Simulation summary

With ωB97X-D3(BJ), we obtain for gaseous MgCp(OtBu)⁺ (doublet, cation of: (tert-butoxo)(cyclopentadienyl)magnesium) a q_Hirshfeld(Mg) of 0.67 e, a Cp ligand charge (Hirshfeld) of -0.06 e, a sum of Hirshfeld atomic charges over the tert-butoxido ligand of 0.39 e, a Hirshfeld spin density on Mg of 0.02, a Hirshfeld α − β electron population of the cyclopentadienyl ligand of 0.01 and a tert-butoxo ligand spin population (Hirshfeld analysis) of 0.97.